First-principles data

α-cristobalite SiO2(101) with 4.9 single silanols per nm², gain peak (mostly the C-H stretch of CH bonded to two C and O) in the infrared difference spectrum (after less before, reacting groups only, field normal to the surface, 20 cm-1 line width) of the step O-H* + Hf(OiPr)4 → O-Hf(OiPr)3* + iPrOH, 1.6 nm² cell by r2SCAN+rVV10 (remark: such values missed their lab check in r2SCAN+rVV10; the product may have lower forms) → harmonic frequency 2978 cm⁻¹